Simulation summary

crystal & theory & remark & result \\
\hline
one Cl2 molecule on free-standing graphene with a six-atom hole (one ring) whose 6 rim atoms are replaced by O & transition-state theory on HSE06-D3(BJ) on r2SCAN+rVV10 geometries & not checked against measurements; rough, by a factor of ten or more; no tunnelling & log10 of the through-sheet barrier-crossing rate (s⁻¹ per pore, from the gas phase at 1 bar, 25 °C) -3.2; log10 of the through-sheet barrier-crossing rate (s⁻¹ per pore, from the gas phase at 1 bar, 400 °C) 1.4 \\
isolated Cl$_{2}$ molecule on a freestanding monolayer of hexagonal BN with a four-atom nanopore (one nitrogen atom and its three neighbors missing) whose 6 rim atoms are replaced by oxygen & transition-state theory on HSE06-D3(BJ) on r2SCAN+rVV10 geometries & not checked against measurements; rough, by a factor of ten or more; no tunnelling & log10 of the through-sheet barrier-crossing rate (s⁻¹ per pore, from the gas phase at 1 bar, 25 °C) -24.6; log10 of the through-sheet barrier-crossing rate (s⁻¹ per pore, from the gas phase at 1 bar, 400 °C) -8.3 \\
single Ar atom on freestanding graphene with one C monovacancy & transition-state theory on r2SCAN+rVV10 & not checked against measurements; rough, by a factor of ten or more; no tunnelling & log10 of the through-sheet barrier-crossing rate (s⁻¹ per pore, from the gas phase at 1 bar, 25 °C) -147.8; log10 of the permeation rate prefactor (s⁻¹ per pore, from the gas phase at 1 bar, 25 °C) 5.5; log10 of the through-sheet barrier-crossing rate (s⁻¹ per pore, from the gas phase at 1 bar, 400 °C) -62.2; log10 of the permeation rate prefactor (s⁻¹ per pore, from the gas phase at 1 bar, 400 °C) 5.7 \\